DFT results

Compound  Symmetry  Case  Theory  Remark  Surface energy per unit area [J/m²]
InAlN2  Pna21  (010) surface, 13.3 Å film  HSE06  -  1.88
(110) tetragonal VAgAl₂ surface  P4/mmm  9.7 Å film  r2SCAN+D3(BJ)-ATM  -  1.78
MoRh3Zn2  P4/mmm  (101) surface, 5.4 Å film  HSE06  doubtful: it includes the strain energy of another functional's geometry  2.10
(010) orthorhombic SrPd₂Al surface  Pmmn  13.8 Å film  PBEsol  -  1.22
(11-20) rhombohedral CsAuF₆ surface  R-3m  4.0 Å film  TM  doubtful: it includes the strain energy of another functional's geometry  0.11
(110) tetragonal MgTiTa surface  P4/nmm  4.6 Å film  HSEsol  doubtful: it includes the strain energy of another functional's geometry  1.87
(100) orthorhombic SrAu₂SiSe₄ surface  I222  16.4 Å film  PET-OMAD-S (machine-learned potential)  -  0.49
(110) cubic HfCrFeAl surface  F-43m  4.3 Å film  MACE-MPA-0 (machine-learned potential)  -  1.82
(11-20) trigonal MgCd₃STe₃ surface  P3m1  11.1 Å film  r²SCAN  -  0.21
(110) tetragonal Pt₅Ni₄ surface  I4/mmm  5.7 Å film  PET-OMat-S (machine-learned potential)  -  1.99
(010) monoclinic Hf₄NbC₂N₃ surface  Cm  4.5 Å film  PBEsol  -  1.86
(110) tetragonal VRh₂Ga surface  P4/mmm  7.9 Å film  PET-OMat-S (machine-learned potential)  -  1.89